DFT results

ordered YAgTe0.5S1.5 (Cm)
functional: DFT-HSE06
remark: doubtful: it includes the strain energy of another functional's geometry
YAgS2–YAgTe2 mixing energy (P-421m endmembers as reference): 25.86 meV per atom